Formula, Space group, Case, Theory, Result
monoclinic ZrO2, P21/c, "interstitial fluorine paired with a chlorine substitutional on oxygen, q = -1, S = 1/2, 3-fold coordinated O site with a mean Zr–O distance of 2.09 Å, approximate C1 symmetry", HSE06 hybrid DFT, total spin population on the Cl atoms 0.02 electrons; total spin population on the F atoms 0.01 electrons; total spin population on the O atoms 0.26 electrons; total spin population on the Zr atoms 0.71 electrons
beta-Ga2O3, C2/m, "Cl on O's site next to N on O's site, charge +1, spin 1/2, on the O site with 3 Ga at a mean 1.91 Å and the O site with 3 Ga at a mean 1.87 Å, about C1 symmetry", PBEsol on HSE06 geometries, total spin population on the Cl atoms 0.01 electrons; total spin population on the Ga atoms -0.01 electrons; total spin population on the N atoms 0.80 electrons; total spin population on the O atoms 0.20 electrons